Simulation summary

At the r2SCAN+rVV10 level, Si2H6 adsorbed on β-Si3N4(0001) with 6.0 NH2 and 6.0 NH per nm² (coverage 0.67 per nm², intact) shows a vacuum level shift on adsorption of 0.27 eV.

At the DD-RSH-CAM level, Au on Si's site in 4H-SiC (space group P63mc) (on the 2b site with 4 C neighbours at a mean 1.89 Å) shows a distance from the Au atom to its nearest neighbour, C (charge +2) of 2.10 Å, a displacement of the Au atom from the lattice site (charge +2) of 0.03 Å, a distance from the Au atom to its nearest neighbour, C (charge +1) of 2.10 Å, a displacement of the Au atom from the lattice site (charge +1) of 0.02 Å, a distance from the Au atom to its nearest neighbour, C (charge 0) of 2.13 Å and a displacement of the Au atom from the lattice site (charge 0) of 0.01 Å.

According to r2SCAN, interstitial H in diamond (carbon) (charge +1, C1 but nearly C2 symmetry) has a mean distance from H to 2 C neighbours (for the defect's H, 96-site cell, one k-point) of 1.135 Å and a net spin moment of 0 μB.

At the r2SCAN level, Hf$_{0.5}$Zr$_{0.5}$O$_{2}$ (polar orthorhombic, No. 29) doped with In and Ta on 12.5% and 12.5% of the cation sites respectively (stress-free, one quasi-random Hf12Zr12In4Ta4O64 cell, uniform polarization reversal through the tetragonal structure) (remark: not checked against measurements) shows a switching barrier of 55.8 meV per formula unit, an energy of the reversed state relative to the start, with the dopants left in place of -0.8 meV per formula unit and a spontaneous polarization (half the charge switched along c) of 50.2 μC/cm².

According to PBEsol, La3Sn7 (space group Cmmm) (r2SCAN structure, axes a < c < b) has a mean Fermi velocity of 5.51 ×10⁵ m/s.

According to transition-state theory on r2SCAN+rVV10, the reaction Ru(EtCp)(dmpd) → Ru(EtCp)* + dmpd* (Ru(EtCp)(dmpd) = (2,4-dimethylpentadienyl)(ethylcyclopentadienyl)ruthenium) at a full inhibitor layer of acetylacetone (enol) (bound by Hacac → C5H7O2* + ½ H2; 3.4 per nm²), less one molecule per cell, on clean TiN (100) facet (1.78 nm² cell, gas at 10 Pa) (remark: not checked against measurements; from a constrained structure, not a true saddle; its electronic state is in doubt; with estimated vibrations) has a Arrhenius activation energy of the reaction from the adsorbed state (250 °C) of 4.93 eV, a log10 of the prefactor of the reaction from the adsorbed state in s⁻¹ (250 °C) of 13.6 and a log10 of the rate constant of the reaction from the adsorbed state in s⁻¹ (250 °C) of -34.0.

According to HSE06, a Se atom occupying an O lattice site in low quartz (silica) (net spin 1 μB at charge -1 and 0 μB at charge -2, in a metastable form at charge -2) (remark: one charge is never the lowest (negative U); it has rearranged away from the named sites; one vibration describes it poorly; such barriers missed their lab check, and real ones can be far lower) has a classical capture barrier from the configuration-coordinate curves (electron capture at charge -1) of 0.92 eV and a Marcus capture barrier (electron capture at charge -1) of 0.45 eV.

At the r2SCAN level, an isolated [100] wire in vacuum, 0.8 nm in diameter, of tetragonal MoSi$_{2}$ (molybdenum disilicide) (space group I4/mmm, No. 139) (12 atoms per repeat, as Mo4Si8) (remark: another spin state competes) shows a density of states at the Fermi level of 0.622 states/(eV atom).

At the ωB97M-V//ωB97X-D3(BJ) level, the fragmentation of gaseous GeClBr$_{2}$⁺ to GeClBr⁺ and a neutral Br atom (remark: not checked against measurements) shows a dissociation energy at 0 K of 2.94 eV.

At the rev-vdW-DF2//r2SCAN+rVV10 level, the etch step (*Si)SiCl3 + *Si-Cl → *Si-*Si + SiCl4(g) (SiCl4 leaving, with a neighbour's Cl; once the site has reacted with 2 Cl2) on Cl-terminated Si(100)-(2×1), one Cl per dimer atom (1.18 nm² cell) (remark: r2SCAN+rVV10 missed its lab check on desorption; includes the strain of a crowded layer) shows a reaction energy (to the separated products) of -0.60 eV.

According to B2GP-PLYP-D3(BJ)//ωB97X-D3(BJ), the gas-phase dissociation ZrH3(SH) → ZrH3 + SH (remark: not checked against measurements) has a bond dissociation energy at 0 K of 4.07 eV.

At the PBE0-D3(BJ)//ωB97X-D3(BJ) level, the gas-phase ion-pair formation e⁻ + AlMeI2 → AlI2⁻ + CH3⁺ + e⁻ (remark: not checked against measurements) shows a thermochemical threshold energy at 0 K of 10.72 eV.

At the harmonic transition-state theory on rev-vdW-DF2 level, Ta(C$_{2}$H$_{5}$)F$_{4}$(a) → TaF$_{4}$(a) + C$_{2}$H$_{5}$(a) at the Al-terminated Al$_{3}$Ta(110) surface (remark: this method missed its lab check on barriers; the saddle has no imaginary mode on a rigid slab; the saddle is mainly another motion than the bond's breaking) shows a log10 of the forward rate constant in s⁻¹ (200 °C) of 8.7, a log10 of the forward rate constant in s⁻¹ (300 °C) of 9.4, a log10 of the forward rate constant in s⁻¹ (400 °C) of 10.0 and a log10 of the backward rate constant in s⁻¹ (300 °C, per site at unit coverages) of 7.1.

According to LC-ωPBE-D3(BJ)/SMD//B3LYP-D4, the aqueous oxidation of the Ge-Ge bond of GeH2(GeH3)-GeH3 (a cluster model of germanium) by H2O2 with HCl (3 further explicit waters, etchant at 1 mol/L, its parts already together, one-step oxidation) (remark: this method missed its lab check; the change with temperature is unreliable; ωB97M-V's barriers for Ge and SiGe are far above those from measured etch rates) has a log10 of the Eyring rate per bond in s⁻¹ (80 °C, 1 mol/L of preassociated etchant) of -15.5.

According to rev-vdW-DF2, an adlayer of CH3O on Si/Ti-terminated C54-TiSi2(131) (axes a < b < c) (1.11 nm² cell) has a work function (0.9 per nm²) of 4.20 eV, a mean Bader charge per adsorbate (0.9 per nm²) of -0.51 e, a work function (2.7 per nm²) of 4.00 eV, a mean Bader charge per adsorbate (2.7 per nm²) of -0.52 e, a work function (5.4 per nm²) of 3.28 eV and a mean Bader charge per adsorbate (5.4 per nm²) of -0.68 e.

According to PBE0-D3(BJ)//ωB97X-D3(BJ), the gas-phase dissociative ionization e⁻ + GaH2(OiPr) → GaH(OiPr) + H⁺ + 2 e⁻ (remark: not checked against measurements) has a thermochemical threshold energy at 0 K of 16.85 eV.